We ran PBEsol on BaRhCu$_2$ (R3m) (remark: without LO-TO splitting) and found that its top optical phonon is 240 cm⁻¹.
We ran PBEsol on TaMo$_2$W$_3$ (P4/mmm) (with the lattice vectors of TaNb$_2$W$_3$) and found that its resistivity at 300 K is 6.1 μΩ cm.
We ran r2SCAN on BaAg$_3$Ga (I4mm) and found that its volume is 24.1 Å³ per atom.
We ran r2SCAN+D4 on AuGaSe2O8 (C2/m) and found that its mean electron mass is 0.58 electron masses.
When Bi$_2$Pt (Fm$\bar{3}$m) is calculated with PBEsol, the bulk modulus is 98 GPa.
We ran PET-OMAD-S (machine-learned potential) on Ta$_2$Cu$_2$In (I4/mmm) (remark: without LO-TO splitting) and found that its top optical phonon is 167 cm⁻¹.
We ran RS-DDH on CsAuO$_2$ (C2/m) and found that its calculated band gap is 3.32 eV.
When ordered In$_{0.75}$Al$_{0.25}$Sb (Pm) is calculated with HSE06, the calculated band gap is 0.72 eV.
We ran HSEsol on LaAgSeS (P3m1) and found that its elastic constant C13 is 38.69 GPa, its elastic constant C33 is 85.69 GPa, its elastic constant C44 is 6.06 GPa and its Poisson's ratio (Hill average) is 0.377.
When ordered Zn$_{0.5}$Hg$_{0.5}$S (P3m1) is calculated with PBEsol+U+D4 (remark: doubtful: the gap is so narrow that the bands may be inverted), the mean electron mass is 0.06 electron masses.
When HfRhPtZn (I$\bar{4}$m2) is calculated with r2SCAN, the density of states within about 0.2 eV of the Fermi level is 0.266 states/eV per atom, the mean Fermi velocity is 7.818 10⁵ m/s, the Drude plasma energy (mean over directions) is 5.359 eV, the Drude plasma energy (in the basal plane) is 2.933 eV, the Drude plasma energy (along c) is 8.303 eV and the resistivity times mean free path, ρλ (mean over directions) is 14.12 10⁻¹⁶ Ω m².
We ran r2SCAN on ordered Cd$_{0.625}$Hg$_{0.375}$S (P3m1) and found that its volume is 25.6 Å³ per atom.